First-principles data

formula  case  method  remark  integrated IR absorption intensity per cell, summed over both in-plane polarisations [km/mol]
SiO₂(101) (α-cristobalite, 4.9 single silanols/nm²)  band of the rock of CH3 bonded to O (6 modes per cell) at the reacting site before the step O-Hf(OMe)3* + H2S → O-Hf(OMe)2(SH)* + MeOH (earlier: Hf(OMe)4 monomer binds at O-H and loses OMe as MeOH), 1.6 nm² per periodic cell  GGA-PBEsol  not checked against measurements; rough, from few k-points  66